HSE06 run on beta-silicon nitride, defect pair of a Hf dopant on a Si site and a C dopant on a Si site, charge -3, spin 1/2, about C1 symmetry, nucleus: N with 1 C at 1.42 Å and 2 Si at 1.70 to 1.72 Å, 1.42 Å from the atom with the most spin finished: atomic p spin population ρ_p (PAW sphere) = 0.016 electrons
HSE06 run on α-Al2O3 (R-3c), Mg on Al's site next to interstitial Cu, charge -1, spin 1/2, about C3 symmetry, nucleus: O with 4 Al at 1.85 to 1.98 Å, 3.39 Å from the atom with the most spin, mean of 3 alike (remark: this charge is never the stable one) finished: atomic p spin population ρ_p (PAW sphere) = 0.001 electrons
HSE06 run on β-Ga2O3 (C2/m), Be on Ga's site next to Si on Ga's site, charge +1, spin 1/2, on the Ga site with 4 O at a mean 1.84 Å and the Ga site with 4 O at a mean 1.84 Å, about Cs symmetry, nucleus: Be with 3 O at 1.60 to 1.64 Å, part of the defect, 2.04 Å from the atom with the most spin finished: atomic p spin population ρ_p (PAW sphere) = -0.004 electrons
HSE06 run on wurtzite aluminum nitride, defect pair of a Zn dopant on an Al site and a Be dopant on an Al site, charge -1, spin 1/2, about Cs symmetry, nucleus: N with 3 Al at 1.85 to 1.86 Å and 1 Zn at 1.96 Å, 3.32 Å from the atom with the most spin finished: atomic p spin population ρ_p (PAW sphere) = 0.025 electrons
HSE06 run on low quartz (silica), defect pair of a P dopant on a Si site and a Hf dopant on a Si site, charge 0, spin 1/2, about C1 symmetry, nucleus: O with 1 Si at 1.63 Å, 1 P at 1.73 Å and 1 Hf at 2.82 Å, 1.73 Å from the atom with the most spin (remark: this charge is never the stable one) finished: atomic p spin population ρ_p (PAW sphere) = 0.128 electrons
HSE06 run on zircon-type hafnium silicate, defect pair of a Ti dopant on a Hf site and a P dopant on a Si site, charge 0, spin 1/2, about C2v symmetry, nucleus: O with 1 Si at 1.63 Å, 1 Ti at 2.10 Å and 1 Hf at 2.25 Å, 2.1 Å from the atom with the most spin, mean of 2 alike finished: atomic p spin population ρ_p (PAW sphere) = -0.005 electrons
HSE06 run on HfZrO4 (Pc), Al on Hf's site next to Ta on Hf's site, polar orthorhombic phase, Hf and Zr in alternate (001) planes, charge +1, spin 1/2, about C1 symmetry, nucleus: O with 1 Al at 1.95 Å, 1 Zr at 2.37 Å and 1 Hf at 2.47 Å, with the most spin finished: atomic p spin population ρ_p (PAW sphere) = 0.648 electrons
HSE06 run on bixbyite In2O3 (Ia-3), Mg on In's site next to Zn on In's site, charge -1, spin 1/2, on the In site with 6 O at a mean 2.18 Å and the In site with 6 O at a mean 2.19 Å, about C1 symmetry, nucleus: O with 4 In at 2.15 to 2.25 Å, 2.71 Å from the atom with the most spin (remark: this charge is never the stable one) finished: atomic p spin population ρ_p (PAW sphere) = 0.047 electrons
HSE06 run on B1 magnesium oxide, defect pair of a Sc dopant on a Mg site and an Al dopant on a Mg site, charge +1, spin 1/2, about C2v symmetry, nucleus: O with 1 Al at 1.93 Å, 4 Mg at 2.05 to 2.35 Å and 1 Sc at 2.20 Å, 2.2 Å from the atom with the most spin, mean of 2 alike finished: atomic p spin population ρ_p (PAW sphere) = 0.006 electrons
HSE06 run on tetragonal strontium titanate, Ir dopant on a Ti site, charge +2, spin 3/2, about C1 symmetry, nucleus: O with 1 Ir at 1.89 Å, 1 Ti at 2.12 Å and 2 Sr at 2.67 to 2.77 Å, 1.89 Å from the atom with the most spin, mean of 2 alike (remark: some of the distortion may be the host's own) finished: atomic p spin population ρ_p (PAW sphere) = 0.173 electrons
HSE06 run on hexagonal boron nitride, defect pair of a Si dopant on a B site and a Si dopant on a B site, at the measured lattice, charge +1, spin 1/2, about C1 symmetry, nucleus: N with 1 B at 1.43 Å and 2 Si at 1.65 to 1.71 Å, 1.71 Å from the atom with the most spin finished: atomic p spin population ρ_p (PAW sphere) = 0.047 electrons
HSE06 run on rutile tin dioxide, Ir dopant on a Sn site, charge +1, spin 1, about D2h symmetry, nucleus: O with 1 Ir at 1.97 Å and 2 Sn at 2.09 to 2.12 Å, 1.97 Å from the atom with the most spin, mean of 4 alike finished: atomic p spin population ρ_p (PAW sphere) = 0.083 electrons